Simulation summary

PBE+D3(BJ) gives ordered SnSe$_{0.5}$S$_{1.5}$ (P$\bar{3}$m1) a static dielectric constant of 16.7.

GGA-PBEsol gives ordered K$_{0.5}$Na$_{0.5}$Li$_3$PbO$_4$ (P1) a static dielectric constant of 12.5.

GGA-PBE gives Al$_2$As$_2$GaP (I$\bar{4}$m2) a static dielectric constant of 12.4.

GGA-PBE gives ClLiO$_4$ (Cmcm) a static dielectric constant of 8.2.